Simulation summary

r²SCAN+rVV10 run on As1 Hg1 Sb1 (P3m1) finished: enthalpy of formation = 0.05 eV atom⁻¹
r2SCAN meta-GGA run on Au1 Sn2 Sr6 (P2_1/c) finished: average partial charge on strontium by Bader partitioning = 1.13 e, average partial charge on gold by Bader partitioning = -1.76 e, average partial charge on tin by Bader partitioning = -2.50 e
r²SCAN+U run on Mo2 Nd2 O7 (I4_1/a) finished: C16 = 0.1 GPa
HSE06 hybrid DFT run on C26H28Cl2CuN4Se4 (P-1) finished: magnitude of the largest Cu magnetic moment within atomic spheres = 0.66 Bohr magnetons
r²SCAN+rVV10 run on Ba2 Cl6 Cu1 (P2_1/c) finished: CBM effective mass = 27.00 m0
r2SCAN meta-GGA run on olivine-type NaSmGeO4 finished: C11 = 147 GPa, C12 = 63.9 GPa, C13 = 62.0 GPa, C22 = 147 GPa, C23 = 58.8 GPa, C33 = 144 GPa
r²SCAN+rVV10 run on C24H14N2 (P2_1) finished: V/N = 10.1 Å³ per atom
r2SCAN meta-GGA run on Cu2 La1 O8 Sr3 (Amm2) finished: width of the hyperbolic region = 1.36 eV, mean interband ε″ (800–2500 nm) = 4.1
r2SCAN meta-GGA run on Ga1 Si1 Y1 (I4_1md) finished: Y 4d electron count per atom (filled states) = 2.2, mean energy of the filled yttrium 4d states measured from the Fermi level = -2.74 eV, Ga 4s electron count per atom (filled states) = 0.9, mean energy of the filled gallium 4s states measured from the Fermi level = -8.56 eV, Ga 4p electron count per atom (filled states) = 2.4, mean energy of the filled gallium 4p states measured from the Fermi level = -4.22 eV
r2SCAN meta-GGA run on Au1 Ga1 Zr2 (P4/mmm) finished: abs(CQ) for Ga = 33.7 MHz, highest-frequency Ga NQR line = 16.9 MHz
HSE06 hybrid DFT run on Ba2Ga2O5 (Imma) finished: calculated minimum direct band gap = 2.78 eV, calculated band gap including spin-orbit coupling = 2.78 eV
r²SCAN+rVV10 run on Ce1 Cl2 Cs2 Se2 (I4/mmm) finished: in-plane (ab) hole effective mass = 0.38 m0